Calculated properties

At the r2SCAN+rVV10 level, AmI₂O₈ (No. 14) shows an electron effective mass along a of 1.8 m_0 and an electron effective mass m_e* along the b direction of 26 m_0.
At the r2SCAN meta-GGA level, Cr3FeP4 (Pm) shows a 46 component of the elastic stiffness tensor in Voigt notation of -10.7 GPa.
According to r2SCAN meta-GGA, SrPdF5 (C2/c) has a ρ of 4.05 g/cc.
At the r2SCAN+U level, NiO₂Rb₂ (No. 139) shows a Rb 4p orbital occupancy per atom of 6.0, a centre of gravity of the occupied Rb 4p states with respect to the top of the valence band of -9.59 eV, a Ni 3d orbital occupancy per atom of 8.2, a centre of gravity of the occupied Ni 3d states with respect to the top of the valence band of -2.44 eV, an O 2p orbital occupancy per atom of 5.2 and a centre of gravity of the occupied O 2p states with respect to the top of the valence band of -1.36 eV.
When Si (Fd-3m) is measured, the smallest direct gap is 3.34 eV (at zone centre). At the r2SCAN meta-GGA level, Si (No. 17) shows a calculated direct band gap of 1.38 eV.
According to r2SCAN meta-GGA, Fe₂Pd₂Rh (No. 12) has a DOS(E_F) of 0.59 per eV per atom.
At the r2SCAN+rVV10 level, Cl₃La₆OsPt₂ (No. 12) shows a shortest La–Os bond length of 2.81 angstrom, a shortest La–Pt bond length of 2.92 angstrom and a shortest La–Cl bond length of 3.19 angstrom.
At the r2SCAN meta-GGA level, AgF₆Nb (No. 163) shows a 11 component of the elastic stiffness tensor in Voigt notation of 12.9 GPa, a 12 component of the elastic stiffness tensor in Voigt notation of 5.3 GPa, a 13 component of the elastic stiffness tensor in Voigt notation of 9.6 GPa, a 33 component of the elastic stiffness tensor in Voigt notation of 20.5 GPa, a 44 component of the elastic stiffness tensor in Voigt notation of 10.5 GPa and a 15 component of the elastic stiffness tensor in Voigt notation of -4.2 GPa.
At the r2SCAN+rVV10 level, RbSH·H2O (Cmc21) shows an electron effective mass along a of 0.39 m_0, an electron effective mass m_e* along the b direction of 0.41 m_0 and an electron mass parallel to the c-axis of 0.46 m_0.
According to r2SCAN+U, Fe2IrO6 (P42/mnm) has a mean atoms-in-molecules (AIM) basin volume for Fe of 7.4 Å³, a mean atoms-in-molecules (AIM) basin volume for Ir of 10.7 Å³ and a mean atoms-in-molecules (AIM) basin volume for O of 11.4 Å³.
At the HSE06 hybrid DFT level, Ce₃K₂S₆ (No. 12) shows a calculated direct band gap of 1.37 eV.
According to r2SCAN meta-GGA, Al₃PtY (No. 62) has a R(450 nm) of 46 %, a R(550 nm) of 51 %, a R(633 nm) of 52 % and a R(650 nm) of 52 %.